## YSmCuO4 (space group I4mm)
DFT-PBE results
mean atomic volume: 13 Å^3/atom